{"formula": "Ir (110) (Fm-3m) deposited on SnO₂ (100) (P4₂/mnm)", "xc": "r2SCAN+rVV10 with HSE06 band edges", "remark": "this method failed a lab check: a barrier's change between two metals on one substrate", "barrier height Φ_Bn [eV]": 0.36, "barrier height Φ_Bp [eV]": 2.50}
{"formula": "Ge (100) (Fd-3m)/ZnTe (100) (F-43m)", "lab value": "the interface of Ge with ZnTe: valence band offset = 0.95 eV (Ge's edge is the higher), conduction band offset = 0.64 eV (in size, amorphous Ge on cleaved ZnTe, photoemission)", "xc": "r2SCAN+rVV10 with HSE06 band edges", "ΔE_v (Ge relative to ZnTe) [eV]": 1.15, "ΔE_c (Ge relative to ZnTe) [eV]": -0.21}
{"formula": "AgGaS₂ (101) (I-42d)/AgAlTe₂ (101) (I-42d)", "xc": "r2SCAN+rVV10 with HSE06 band edges", "ΔE_v (AgGaS₂ relative to AgAlTe₂) [eV]": -0.70, "ΔE_c (AgGaS₂ relative to AgAlTe₂) [eV]": -0.39}
{"formula": "AgGaS₂ (101) (I-42d)/Pr₂O₃ (100) (Ia-3)", "xc": "r2SCAN+rVV10 with HSE06 band edges", "remark": "4f levels left out", "ΔE_v (AgGaS₂ relative to Pr₂O₃) [eV]": 1.07, "ΔE_c (AgGaS₂ relative to Pr₂O₃) [eV]": -1.70}